Calculated properties

DFT (PBEsol) predicts that perovskite potassium metatantalate (input structure in space group P4mm) has a mass per unit volume of 7.008 g/cc, a nearest-neighbor distance averaged over all atoms of 2.160 Å, an a-axis length of 3.990 Å and a minimum nearest-neighbour distance for Ta of 1.995 Å. Experiment gives it a density of 7.022 g/cm³ (cubic perovskite, calculated from crystal structure) and a = 3.99 Å (perovskite, cubic perovskite cell).